Computed values

formula	symmetry	method	result
barium hafnium vanadium oxide BaHfV2O8	P-3m1	GGA-PBEsol	c13 38.23 GPa; c33 99.67 GPa; c44 24.82 GPa; Poisson's ratio (Hill) 0.324
Pb6STe5	P-3m1	GGA-PBEsol	c13 36.52 GPa; c33 66.35 GPa; c44 45.70 GPa; Poisson's ratio (Hill) 0.255; polycrystalline longitudinal elastic wave velocity v_l 3.175 km s⁻¹; S-wave velocity of the polycrystalline material 1.821 km s⁻¹
strontium manganese nickel germanide SrMnNiGe2	I-4m2	GGA-PBEsol	c13 54.37 GPa; c33 113.1 GPa; c44 50.90 GPa; highest spin magnetic moment among all atomic sites 2.788 Bohr magnetons; Poisson's ratio (Hill) 0.254; polycrystalline longitudinal elastic wave velocity v_l 4.524 km s⁻¹
Ca4N2ClI	R-3m	GGA-PBEsol	c13 26.94 GPa; c33 104.2 GPa; c44 31.95 GPa; Poisson's ratio (Hill) 0.232; polycrystalline longitudinal elastic wave velocity v_l 5.570 km s⁻¹; S-wave velocity of the polycrystalline material 3.291 km s⁻¹